compound, symmetry, system, theory, remark, result
TiTaC, R-3m, -, r2SCAN, -, formation energy -0.71 eV atom⁻¹
O12V5, Pmmn, -, r2SCAN, -, formation energy -2.46 eV atom⁻¹
Ti7N8, R-3m, (0001) surface, r2SCAN, -, work function 7.30 eV
Cu2HgSnSe3S, Cm, -, r2SCAN+rVV10, -, particle elongation (Gibbs–Wulff construction) 1; Wulff shape flatness 1.17; average surface energy γ_avg of the Wulff particle 0.51 J/m²; ΔE_f (5 nm particle) -0.240 eV atom⁻¹; particle sphericity from the Wulff construction 0.94
O3S, R-3c, -, r2SCAN+rVV10, -, bulk modulus B 211 GPa
SrNd2Ga2O7, Cc, -, r2SCAN, 4f moments left out, magnetic moment per atom 0.00 μ_B/atom
BeMgTe4Zn2, I-4, -, derived from a search for surface states (r2SCAN+rVV10), -, "semi-local surface gap normalised to the bulk value, E_g,surf/E_g,bulk 98 %"
Hf2MgO5, Cmcm, -, HSE06, -, calculated energy gap 6.44 eV
Zr12TlPbC6Te4, P-6, -, r2SCAN, -, V/N 18.4 Å^3/atom
ordered Hg0.25Cd0.75In1.25Ga0.75S4, R3m, -, r2SCAN, -, crystal density 4.91 g cm⁻³; energy relative to competing phases 60 meV atom⁻¹; atomisation energy per atom 3.28 eV atom⁻¹
Co5Sb5Ta4, I-4, -, r2SCAN, -, V/N 18.1 Å^3/atom
Ni2MoO6, Pbcn, -, r2SCAN+U, -, V/N 9.8 Å^3/atom